Simulation summary

PBE predicts that V$_{\mathrm{Hf}}^{×}$ (site 2 of 2) in rhombohedral Hf$_2$MgO$_6$Zn (R3) (40-atom cell, chemical potentials of the pure elements) has a formation energy of 15.6 eV.
rev-vdW-DF2 predicts that Se$_{\mathrm{Te}}^{×}$ in trigonal S$_2$SeTeW$_2$ (P3m1) (24-atom cell, chemical potentials of the pure elements) has a formation energy of -1.0 eV.
r2SCAN gives V$_{\mathrm{Te}}^{×}$ (site 1 of 3) in orthorhombic GeSc$_2$SeTe$_3$ (Imm2) (35-atom cell, chemical potentials of the pure elements) (remark: doubtful: it includes the strain energy of another functional's geometry) a formation energy of 2.1 eV.
PBE gives a neutral Al interstitial in YInAlN3 (P3m1) (24-atom cell, from the pure elements) a formation energy of 4.6 eV.
PBE gives Ge$_{\mathrm{i}}^{×}$ in monoclinic ordered Si$_{0.5}$Ge$_{0.5}$ (Pm) (Si-rich limit, 32-atom supercell) (remark: doubtful) a formation energy of 2.9 eV.
PBEsol gives V$_{\mathrm{Al}}^{×}$ in tetragonal Al$_4$CoNiRh$_2$ (P4/mmm) (32-atom cell, chemical potentials of the pure elements) a formation energy of 2.6 eV.
rVV10 gives a neutral O interstitial in GeBi3SbTe7 (P3m1) (36-atom cell, from the pure elements) a formation energy of -0.6 eV.
MACE-MPA-0 (machine-learned potential) gives V$_{\mathrm{C}}^{×}$ in rhombohedral CIn$_2$S (R3m) (28-atom cell, chemical potentials of the pure elements) a formation energy of -1.9 eV.